[DFT-r2SCAN] Ca2ZnRuO6 (space group No. 12): mean Ca Bader volume = 11.7 Å^3, mean Zn Bader volume = 8.2 Å^3, mean Ru Bader volume = 9.2 Å^3, mean O Bader volume = 12.4 Å^3
[r2SCAN+rVV10] C11H6O3 (space group No. 15): mean C Bader volume = 9.7 Å^3, mean H Bader volume = 6.5 Å^3, mean O Bader volume = 16.4 Å^3
[r2SCAN+rVV10] InS (indium monosulfide) (space group No. 12): mean In Bader volume = 20.6 Å^3, mean S Bader volume = 26.3 Å^3
[DFT-r2SCAN] La2Pd3Al5 (space group No. 72): mean La Bader volume = 22.4 Å^3, mean Pd Bader volume = 28.7 Å^3, mean Al Bader volume = 13.5 Å^3